Compound, Space group, System, lab value, Functional, Remark, Result
GeSi4, R3m, "neutral Ge vacancy (site 2 of 2), 30-atom cell", -, GFN1-xTB (tight binding), -, calculated E_gap (HOMO-LUMO) 0.000 eV
BiSbTe3, -, sheet, -, PBEsol+D3, -, ionisation energy 5.16 eV
tetragonal bismuth oxyselenide (Bi2O2Se), I4/mmm, "(101) surface, t_film = 11.1 Å", -, HSE06@PBE, -, EA 3.00 eV
rock salt yttrium monoselenide, -, "(001) surface, t_film = 8.5 Å", -, optB86b-vdW, doubtful: it includes the strain energy of another functional's geometry, surface energy γ 0.66 J m⁻²
tetragonal LaLuN2, P4/mmm, "(110) surface, t_film = 5.0 Å", -, DFT (PBEsol), -, EA 1.94 eV
rock salt silver iodide, -, "(110) surface, t_film = 10.6 Å", bulk AgI (phase not stated): band gap = 2.8 eV (298 K), DFT-LDA, -, calculated band gap 0.42 eV
orthorhombic SiPBr, Ima2, "Te on the Br site, 1/10 substitution", -, DFT-LDA, -, M_tot per cell 1 μ_B; highest spin magnetic moment among all atomic sites 0.335 μ_B
rock salt indium phosphide, Fm-3m, -, -, DFT (PBEsol), -, unit-cell parameter a 5.448 Å
orthorhombic ordered AlP0.6As0.4, Imm2, "(010) surface, t_film = 9.8 Å", -, DFT (PBEsol), -, mean NN distance 2.372 Å; film thickness t from the outermost nuclear positions 8.275 Å; smallest interatomic separation 2.334 Å
orthorhombic ordered FeGe0.5Si0.5, Pmn2_1, -, -, DFT (PBEsol), -, density of states within about 0.2 eV of the Fermi energy 0.813 states/eV per atom; degree of spin polarisation around E_F -52.13 %; highest spin magnetic moment among all atomic sites 1.395 μ_B
monoclinic ordered In0.5Ga0.25Al0.25Sb, Cm, "(010) surface, t_film = 4.5 Å", -, PET-OMAD-S+D3(BJ) (machine-learned potential), -, surface energy γ 0.65 J m⁻²
delafossite copper aluminum oxide, R-3m, "neutral antisite Cu on the Al sublattice, biaxial ε_∥ = +0.8% on (0001), 28 atoms/cell", -, DFT (PBEsol), -, average outward displacement of the defect's nearest neighbors 0.097 Å; largest atomic shift in the host crystal 0.098 Å
tetragonal YPtGa3, I-4m2, "(100) surface, t_film = 6.1 Å", -, DFT (PBEsol), -, surface energy γ 1.30 J m⁻²
HfTi3O8, Pm, "neutral O vacancy (site 8 of 8), 24-atom cell, from the pure elements", -, DFT-LDA, -, defect formation energy 6.31 eV
pyrite-type CdS2, -, "Sb on the S site, 1/16 substitution", -, r2SCAN meta-GGA, -, unit-cell parameter a 6.411 Å; d_avg (doped site to nearest atom) 2.410 Å; change in cell volume per atom 2.970 %
WC-type CrC, P-6m2, -, -, MACE-MPA-0 (machine-learned potential), -, E_f 0.05 eV/atom